First-principles data

Compound	Space group	Case	experiment	Theory	Remark	Result
chalcopyrite cadmium silicon arsenide	-	-	formation enthalpy = -74.5 kJ/mol	HSE	doubtful: it includes the strain energy of another functional's geometry	formation energy -0.21 eV per atom
MoFeGa	I4mm	-	-	HSE	doubtful	elastic Debye temperature 481.9 K
silver aluminum disulfide	R-3m	-	AgAlS2 (chalcopyrite, I-42d): density = 3.94 g/cm³	HSE	-	lattice constant a 3.540 Å; lattice constant c 21.85 Å; density 4.179 g/cm³; mean distance to the nearest neighbour 2.377 Å
TaTiCo3Cu	R3m	uniaxial strain ∥ [0001]: +0.8%	-	HISS+SOC	-	calculated band gap 0.00 eV
KMnBiCl6	P312	-	-	PBEsol+SOC	-	magnetic moment 0.56 μB per atom
Ba2Cu2NiO2Se2	I4/mmm	-	-	AM05	doubtful	spin polarisation near the Fermi level -25.74 %; largest spin moment on one atom 0.210 μB
YScNb3C4	Cm	biaxially strained by +2.4% in the (001) plane	-	rev-vdW-DF2	-	density of states within about 0.2 eV of the Fermi level 0.386 states/eV per atom
Zn3STe2	Imm2	-	-	HSE	-	electron effective mass 0.15 electron masses
Na2AlH5	P4/mmm	biaxially strained by +1.2% in the (110) plane	-	GGA-PBEsol	-	electron effective mass 0.43 electron masses
TiRhP	Pnma	-	-	PET-OMat-S (machine-learned potential)	-	shear modulus (Hill average) 89.12 GPa; Young's modulus (Hill average) 233.2 GPa; Poisson's ratio (Hill average) 0.308; longitudinal speed of sound in a polycrystal 6.653 km/s; transverse speed of sound in a polycrystal 3.504 km/s; elastic Debye temperature 485.6 K
ScZr2Cu3Al3	Amm2	-	-	r2SCAN+SOC	doubtful: it includes the strain energy of another functional's geometry	formation energy -0.49 eV per atom
C3H7NO2	P-1	pressure: 1 GPa	-	LC-ωPBE	-	calculated smallest direct gap 13.45 eV
NaLiZnS2	I-4m2	-	-	RPA@r2SCAN	doubtful: it includes the strain energy of another functional's geometry	formation energy -1.27 eV per atom
PbZn5S4Te2	R3	-	-	GW (G₀W₀@r2SCAN)	-	calculated band gap 3.04 eV
MnFeAl	I4mm	-	-	SevenNet-l3i5 (machine-learned potential)	doubtful: it relaxed to a cell whose proportions differ from the given one's by over 8%	formation energy -0.25 eV per atom
Zr2PdCu	P4/mmm	uniaxial strain ∥ [110]: -1%	-	r²SCAN	-	volume 17.9 Å³ per atom
Hf3PO	Cmcm	-	-	SevenNet-l3i5 (machine-learned potential)	-	bulk modulus 172 GPa
In4NP2Sb	P3m1	-	-	mBEEF	-	volume 25.1 Å³ per atom
Co2ZrSi2	I4/mmm	-	-	LAK	-	calculated band gap 0.00 eV
TiMo3SSe7	Pm	-	-	r2SCAN+D3(BJ)	-	mean distance from the Ti site to its 6 nearest neighbours 2.519 Å
HgGeTeO6	P312	-	-	SevenNet-l3i5 (machine-learned potential)	without LO-TO splitting	highest zone-center phonon 665 cm⁻¹
Ta3Ni	Pm-3n	with the lattice vectors of Ta3Pd	-	WC	-	density of states within about 0.2 eV of the Fermi level 1.032 states/eV per atom; largest spin moment on one atom 0.000 μB
HfTaNbWC4	Cm	uniaxially strained by -1.5% along [001], zero transverse strain	-	r²SCAN	-	density of states within about 0.2 eV of the Fermi level 0.292 states/eV per atom; energy relative to the unstrained cell 4.883 meV/atom; uniaxial stress, positive in tension -9.440 GPa
YCuHf2N4	Cmcm	-	-	HISS	-	calculated band gap 1.31 eV